Within RPBE + dilute-defect thermodynamics, hexagonal Zr4Al3 intermetallic (P6/mmm, no. 191) (off-stoichiometric, +0.2 at.% Al) (remark: the same calculation in r2SCAN missed its lab check on diffusion in compounds) is found to have a Q_eff (Zr vacancy, ∥ c, 300 °C), formation plus migration of 1.68 eV.